Simulation summary

Ba$_5$Sr$_4$ (space group I4/mmm), (100) facet, thickness t = 14.3 Å / r²SCAN / N(E) within ~0.2 eV of E$_F$: 1.476 states/eV per atom
Sn3Sb2As (space group I4/mmm) / PET-OMAD-S (machine-learned potential) / volume: 26.6 Å^3/atom